Within r2SCAN, an O atom (bonded to 1 In and 2 Ga; 3.00 Å from the defect) at an O vacancy holding one H (charge +1; as H on metal; the missing O was bonded to 2 In, 1 Ga and 1 Zn; nearest metals Ga at 1.6 Å, Zn at 2.0 Å, In at 2.2 Å, In at 2.6 Å and Zn at 3.3 Å) in amorphous InGaZnO4 (cooled at 3 K/ps) (remark: such values missed their lab check; a learned potential made the glass) is found to have a ¹⁷O quadrupolar coupling constant C_Q of 4.77 MHz and a quadrupolar asymmetry of 0.25.